[GGA-PBEsol] CdS (space group P3m1), -3% biaxial strain in the (0001) plane: calculated smallest direct gap = 0.953 eV [measured: unstrained CdS (P63mc): band gap 2.4 eV (295 K)]
[AM05+SOC] rhombohedral BaTiO3 (space group R3m): calculated smallest direct gap = 2.565 eV [measured: BaTiO3 (P4mm): smallest direct gap 3.05 eV (298 K, optical absorption)]
[LDA] rhombohedral perovskite AlBiO3: calculated smallest direct gap = 2.933 eV
[PBE+U] O4SiTi (space group Cmmm, no. 65): calculated smallest direct gap = 1.473 eV
[GGA-PBEsol] HfO8Zr3 (space group P-4m2, no. 115), (001) biaxial strain, ε = +1.5%: calculated smallest direct gap = 3.855 eV
[HSE06@PBE] LaLuO3 (space group P3m1, no. 156), [0001] axis strained uniaxially by +1.6%: calculated smallest direct gap = 6.021 eV [measured: unstrained LaLuO3 (perovskite, Pnma): optical gap 5.6 eV]
[HSE06@PBE] La2BiAlO6 (space group P-6m2): calculated smallest direct gap = 3.772 eV
[HSE06@PBE] Li2O6WZr (space group R3, no. 146): calculated smallest direct gap = 5.085 eV
[HSE] S2ScTl (space group P63/mmc, no. 194), shear strain of +3.6% between the [0001] and [1-100] directions: calculated smallest direct gap = 2.671 eV
[HSE06@PBE] Al3B5N8 (space group Cm, no. 8), [100] axis strained uniaxially by +2%: calculated smallest direct gap = 4.729 eV
[HSE06@PBE] GeO6Si2 (space group C2, no. 5), (100) biaxial strain, ε = +0.5%: calculated smallest direct gap = 6.472 eV
[WC] BiSbSeTe2, 2D form: calculated smallest direct gap = 1.016 eV
[LDA] β-N4Si3, initialized in the P63/m phase: calculated smallest direct gap = 4.299 eV [measured: N4Si3 (c (cubic), Fd-3m): band gap 4.8 eV]
[B3LYP] tetragonal O2Zr: calculated smallest direct gap = 6.128 eV [measured: O2Zr (tetragonal, P42/nmc): smallest direct gap 5.87 eV (film, nanostructure, 5 nm layers in Al2O3 nanolaminate, Al2O3 absorption subtracted, optical transmission and reflection)]
[PBE0] Mg3S2Te (space group P3m1, no. 156): calculated smallest direct gap = 2.925 eV
[rev-vdW-DF2] GaGe2S5Sb (space group P3m1, no. 156): calculated smallest direct gap = 0.536 eV